{"compound": "amorphous Al2O3 with 7.2 OH per nm²", "system": "reaction [C2H3O2]* + MoCp2H2 → H* + [C2H3O2]MoH(C5H5)2* (MoCp2H2 = bis(cyclopentadienyl)dihydridomolybdenum) at a full inhibitor layer of acetic acid (bound by AcOH + OH* → C2H3O2* + H2O; 5.4 per nm²), 1.11 nm² cell, gas at 10 Pa", "method": "transition-state theory on r²SCAN+rVV10", "remark": "not checked against measurements; a higher saddle may lie on the way; an unconfirmed saddle; one patch of a glass that a learned potential made; other bonds change too; the product can fall back, so it assumes a further step that takes 1 s; the reference layer relaxed to a lower form; the slab has a lower form; with estimated vibrations", "common logarithm of the net per-site reaction rate in s⁻¹ at 150 °C, competition from other reactions ignored": -34.6, "common logarithm of the net per-site reaction rate in s⁻¹ at 250 °C, competition from other reactions ignored": -28.1, "common logarithm of the net per-site reaction rate in s⁻¹ at 350 °C, competition from other reactions ignored": -24.5}
{"compound": "wurtzite GaN containing 8.33 at.% boron relative to total cations", "system": "(0001) layer biaxially strained by 0%, one Ga₄₄B₄N₄₈ quasirandom cell, no configurational averaging", "method": "PBEsol", "remark": "not checked against measurements", "open-circuit longitudinal sound velocity along the c axis [km/s]": 8.14}